Q: What does r2SCAN shifted to the HSE06 gap give for ZrCdK2O4 [P2/m]?
A: The refractive index at 589 nm approximately along c* is 1.86, the refractive index along the b axis at 589 nm is 1.97 and the n(589 nm) at 10° from the a axis is 1.99.

Q: What does r²SCAN give for Rh4RaO8 [R-3m]?
A: The mean Bader atomic volume of radium is 31.2 Å^3, the mean Bader atomic volume of rhodium is 11.9 Å^3 and the mean Bader atomic volume of oxygen is 13.2 Å^3.

Task: estimate the r²SCAN result for Mn2RuPt9 [P4/mmm].
Answer: mean atomic volume 15.1 A^3/atom

Task: estimate the r²SCAN result for Cr3CN [Cmcm].
Answer: 44 component of the elastic stiffness tensor in Voigt notation 64.0 GPa, 55 component of the elastic stiffness tensor in Voigt notation 131 GPa and 66 component of the elastic stiffness tensor in Voigt notation 153 GPa

Q: What does r²SCAN give for InAuPdNi [F-43m]?
A: The Im ε_inter at ħω = 3 eV is 7.8 and the Im ε_inter at ħω = 5 eV is 7.1.

Task: estimate the r²SCAN result for Pd2YCa [Fm-3m].
Answer: Ca 3d partial density of states at the Fermi level per eV per Ca atom 0.34, Y 4d partial density of states at the Fermi level per eV per Y atom 0.83 and Pd 4d partial density of states at the Fermi level per eV per Pd atom 0.12

Task: estimate the r²SCAN result for AgSe3 [I4/mmm].
Answer: Vzz at the Ag nucleus 4.52 ×10²¹ V/m² and asymmetry parameter of the electric field gradient at Ag 0.00

Q: What does r2SCAN+rVV10 give for Tl4SiSe4 [C2/c]?
A: The effective mass of holes at 4° to the c-axis is 0.94 m_0, the hole effective mass along [010] is 1.1 m_0 and the m* of holes at 4° from the normal to (100) is 1.6 m_0.

Q: What does r²SCAN give for LaAcAs2O8 [I-4m2]?
A: The valence-band separation Ev1 − Ev2 is 0.00 eV.

Q: What does r²SCAN give for Zn4CuPt3La2 [P-4m2]?
A: The Cu quadrupolar coupling constant CQ (absolute value) is 15.8 MHz and the maximum copper nuclear quadrupole resonance (NQR) frequency is 7.92 MHz.

Q: What does r²SCAN give for NiCe2O2Se2 [P-4m2]?
A: The Im ε_inter at ħω = 0.5 eV is 29, the Im ε_inter at ħω = 0.75 eV is 12, the Im ε_inter at ħω = 1 eV is 9.9, the Im ε_inter at ħω = 1.25 eV is 9.3, the Im ε_inter at ħω = 1.5 eV is 10 and the Im ε_inter at ħω = 2 eV is 5.5.

Q: What does r²SCAN give for InKAs2O7 [P-1]?
A: The mean atomic volume is 15.2 A^3/atom.

Task: estimate the r²SCAN result for AlGa2Fe6 [C2/m].
Answer: incompressibility 156 GPa

Task: estimate the r²SCAN result for W3Ta4 [I4/mmm].
Answer: tantalum 5d occupation number per atom 4.0, DOS-weighted average of E − EF over occupied Ta 5d states -1.96 eV, tungsten 5d occupation number per atom 5.0 and DOS-weighted average of E − EF over occupied W 5d states -2.23 eV

Q: What does r2SCAN+rVV10 give for GdLiRb2Cl6 [Fm-3m]?
A: The maximum chlorine nuclear quadrupole resonance (NQR) frequency is 3.03 MHz.

Q: What does r²SCAN give for Sc3As [Pnma]?
A: The density of electronic states at εF is 0.53 per eV per atom.

Task: estimate the r²SCAN result for IrLaCa2 [Pnma].
Answer: density of electronic states at εF 0.59 per eV per atom

Q: What does r²SCAN give for Nb5ZrC4 [C2/m]?
A: The mean atoms-in-molecules (AIM) charge on Zr is 1.92 e, the mean atoms-in-molecules (AIM) charge on Nb is 1.16 e and the mean atoms-in-molecules (AIM) charge on C is -1.93 e.

Task: estimate the r²SCAN result for LiPdIn2 [Fm-3m].
Answer: modulus of elasticity in shear 32.7 GPa, Young's modulus (Y) 86.4 GPa, ν 0.32, ρ 8.10 g/cm^3, bulk modulus (K) 81.2 GPa and universal anisotropy factor AU 3.1

Task: estimate the r2SCAN+rVV10 result for TaInI6 [C2/m].
Answer: mean atomic volume 39.9 A^3/atom

Task: estimate the r²SCAN result for EuGa2Se4O12 [P2/m].
Answer: opposite-spin valence band edge below the VBM 4.28 eV and spin splitting between the conduction band edges 0.09 eV

Task: estimate the r2SCAN+rVV10 result for SnSe (tin(II) selenide) [I4mm].
Answer: mean atoms-in-molecules (AIM) charge on Sn 0.91 e and mean atoms-in-molecules (AIM) charge on Se -0.91 e

Q: What does r²SCAN give for the 193Ir Mössbauer spectrum of La2Ir3Si5 [Ibam]?
A: The mean isomer shift δ with respect to metallic iridium is 0.46 mm/s.

Task: estimate the r²SCAN result for CeLa2Li3S6 [C2/m].
Answer: DOS effective mass md* of the conduction band 1.0 m_0, Nc at 300 K 2.6e+19 cm⁻³, CB1–CB2 separation within the CBM spin channel 0.17 eV, separation between Ec↑ and Ec↓ 0.06 eV, valence-band density-of-states effective mass 20 m_0 and 300 K effective density of valence-band states NV 2.3e+21 cm⁻³